Computed values

Formula	Symmetry	Theory	Result	measured
monoclinic Tl2Cu2PaS4	C2/m, No. 12	DFT-r2SCAN	magnitude of m_s(Pa) with SOC 0.62 μ_B; spin contribution to the total magnetic moment with SOC 0.86 μB per formula unit	-
triclinic Li3FeHP2O8	P-1, No. 2	r²SCAN+U	ΔE_f -2.32 eV atom⁻¹	-
orthorhombic La3MnO6	Cmc2_1, No. 36	DFT-HSE06	calculated VBM–CBM gap 2.25 eV	-
tetragonal NaCu2VSe4	P-42m, No. 111	r²SCAN+rVV10 shifted to the HSE06 gap	ordinary refractive index at 589 nm 3.08; n (E ∥ c, λ = 589 nm) 2.54	-
Pd2ZnAl4	P4/mmm	DFT-r2SCAN	electronic DOS at the Fermi energy 0.24 per eV per atom	-
monoclinic Tl2TeO2F4	C2/m, No. 12	r²SCAN+rVV10	energy above the convex hull 29 meV per atom; energy of cohesion 3.58 eV atom⁻¹; calculated density 7.30 g cm⁻³; heat of formation with spin-orbit effects included -1.703 eV atom⁻¹	-
15R-zinc(II) sulfide	R3m, No. 160	DFT-r2SCAN	compression modulus 78 GPa	ZnS (zincblende, F-43m): bulk modulus 77 GPa
tetragonal Ca5CuIn4	P4/mmm, No. 123	DFT-r2SCAN	average Bader volume of Ca 15.5 Å³; average Bader volume of Cu 32.9 Å³; average Bader volume of In 40.2 Å³	-
hexagonal V4C2SbAs	P-6m2, No. 187	DFT-r2SCAN	antiferromagnetic ordering temperature 166 K; mean-field ordering temperature 266 K; Weiss temperature 264 K; magnon bandwidth 342 meV	-
Ti3NiO	Cmcm	DFT-r2SCAN	interband part of Im ε(ω) at a photon energy of 3 eV 16; interband part of Im ε(ω) at a photon energy of 5 eV 8.7	-
monoclinic PmBi2PuO8	C2/m, No. 12	DFT-r2SCAN	abs(m_s) on Pu (SOC, no 4f moments) 0.94 μ_B	-
AgAu6Zn6	P6/mmm	DFT-r2SCAN	ΔE_f -0.15 eV atom⁻¹	-
trigonal RuRh2Ga3	P-3m1, No. 164	DFT-r2SCAN	occupation n_4d per Ru atom 7.6; normalized first moment of the occupied Ru 4d projected density of states about E_F -2.33 eV; occupation n_4d per Rh atom 8.4; normalized first moment of the occupied Rh 4d projected density of states about E_F -2.96 eV; occupation n_4s per Ga atom 0.9; normalized first moment of the occupied Ga 4s projected density of states about E_F -7.94 eV	-
orthorhombic Ba2Au3Bi5	Ibam, No. 72	r²SCAN+rVV10	DOS(E_F) (with SOC) 0.43 per eV per atom	-
rhombohedral KCeIn2Br6	R3, No. 146	r²SCAN+U	valence-band separation E_v1 − E_v2 within the VBM spin channel 0.24 eV; magnitude of the VBM offset between spin channels 0.24 eV	-
orthorhombic RaSi2O2N2	Pbcn, No. 60	DFT-r2SCAN	cell volume per atom 13.8 Å³ per atom	-